crystal	symmetry	method	remark	calculated band gap with spin-orbit coupling [eV]
rhombohedral Na4Dy3ScTe8	R-3m	r²SCAN+rVV10	4f levels left out	0.95